DFT results

According to DFT (PBEsol), tetragonal AgWZr (space group No. 129) has a bulk modulus B_0 of 162 GPa.
At the HSE06 hybrid DFT level, trigonal Ga2Au2ScCa (space group No. 164) (at 8 GPa) (remark: without LO-TO splitting) shows a highest optical phonon frequency at Γ of 258 1/cm.
At the HSE06 hybrid DFT level, monoclinic SnInBr3 (space group No. 12) (remark: doubtful: two programs disagree under PBEsol) shows a cell length a of 14.49 angstrom.
According to r2SCAN meta-GGA, orthorhombic RuTaSi (space group No. 63) (on the lattice of TaCoSi) has a computed bandgap of 0.00 eV. When unstrained RuTaSi (oI36, Ima2) is measured, the band gap is 0 eV (a metal, no gap).
According to HISS, monoclinic Ca6S5Se (space group No. 12) has a computed bandgap of 3.80 eV.
At the r2SCAN meta-GGA level, tetragonal TiKF2Br2 (space group No. 123) shows a spin polarisation near the Fermi level of 99.68 % and a maximum local spin moment of 0.773 Bohr magnetons.
According to MACE-MPA-0 (machine-learned potential), YPdZnGe2 (space group I-4m2) (remark: without LO-TO splitting) has a highest optical phonon frequency at Γ of 241 1/cm.
According to r2SCAN meta-GGA, tetragonal Ga5FeSc (space group No. 123) has a formation energy per atom of -0.33 eV atom⁻¹.
At the r2SCAN meta-GGA level, rhombohedral Zr2NaAsTe2 (space group No. 166) (remark: without LO-TO splitting) shows a highest optical phonon frequency at Γ of 247 1/cm.
At the r2SCAN+D3(BJ) level, trigonal ZrHf2S3Se3 (space group No. 156) (at 0.5 GPa) shows a min. optical phonon freq. at Γ (imag. as negative) of 20.39 1/cm.
At the DFT (PBEsol) level, monoclinic In2Ag2STe3 (space group No. 5) (at 1.5 GPa) shows a min. optical phonon freq. at Γ (imag. as negative) of 22.75 1/cm.
At the PET-MAD-S 1.6 (machine-learned potential) level, NbMo2RuN4 (space group P3m1) (remark: without LO-TO splitting) shows a highest optical phonon frequency at Γ of 603 1/cm.
According to r2SCAN meta-GGA, Sr2HfSe4 (space group Pbam) (on the lattice of Sr2HfS4) has a computed minimum direct energy gap of 1.140 eV.
At the HISS level, tetragonal GaZn2Ti3 (space group No. 123) (+1.5% biaxial strain in the (001) plane, other dimensions held) shows a computed bandgap of 0.00 eV.
According to r2SCAN+D3(BJ)-ATM, V3Nb3Pt2 (space group Pmm2) has a formation energy per atom of -0.40 eV atom⁻¹.
According to DFT (PBEsol), tetragonal Zr2SiGeO8 (space group No. 119) (+2% biaxial strain in the (110) plane) has a computed bandgap of 4.48 eV.
According to HSE06 hybrid DFT, orthorhombic CdPb3SeTe3 (space group No. 38) has a computed minimum direct energy gap of 1.079 eV.
According to r2SCAN meta-GGA, TiCuGaAl (space group Pmmm) has a formation energy per atom of -0.42 eV atom⁻¹.
At the DFT-LDA level, orthorhombic CuS (space group No. 59) shows an electronic DOS in a window of about ±0.2 eV centered on the Fermi energy of 0.887 states/eV per atom and a ⟨v_F⟩ of 3.549 10⁵ m/s.
According to optB88-vdW, cubic AlAu (space group No. 198) (on the lattice of PtAl) has an electronic DOS in a window of about ±0.2 eV centered on the Fermi energy of 0.182 states/eV per atom.
At the rVV10 level, 1T-TiTe2 (space group P-3m1) shows an electronic DOS in a window of about ±0.4 eV centered on the Fermi energy of 0.577 states/eV per atom.
At the r2SCAN+D4 level, monoclinic AuPS2 (space group No. 6) shows an electron effective mass m* of 0.35 m_e.
At the r2SCAN meta-GGA level, monoclinic Au2ThK2Te4 (space group No. 12) (remark: doubtful: the cell is unstable against strain in DFT) shows a G_VRH of 7.63 GPa, a Young's modulus (Voigt–Reuss–Hill average) of 19.74 GPa, a Poisson's ratio (Hill) of 0.294, a v_L (polycrystal) of 2.006 km/s, a speed of sound (shear waves, polycrystal) of 1.084 km/s and a θ_D from the mean sound velocity of 110.6 K.
According to HSE06 hybrid DFT, L12 Ni3V has a formation energy per atom of -0.09 eV atom⁻¹.